| Crystal | Symmetry | Case | Theory | Remark | Result |
|---|---|---|---|---|---|
| ordered W0.75Mo0.25C(11-20) | P-6m2, No. 187 | 7.2 Å film | r²SCAN | doubtful | electronic density of states near the Fermi level (within about 0.2 eV) 0.350 states/eV per atom |
| Ta2NbAl2 | - | (100)-oriented slab, about 14 Å thick (on the ordered crystal's own axes) | optB88-vdW | - | electronic density of states near the Fermi level (within about 0.2 eV) 0.629 states/eV per atom |
| Mn3Fe4Co2Ni(110) | Pmmm, No. 47 | 8.0 Å film | HSE06 | - | electronic density of states near the Fermi level (within about 0.2 eV) 0.307 states/eV per atom; spin polarization near the Fermi level -28.53 %; maximum spin magnetic moment on a single atom 3.916 Bohr magnetons |
| ordered Ta0.5Nb0.5Mo(010) | Cmm2, No. 35 | 6.9 Å film | r²SCAN | - | electronic density of states near the Fermi level (within about 0.2 eV) 0.943 states/eV per atom |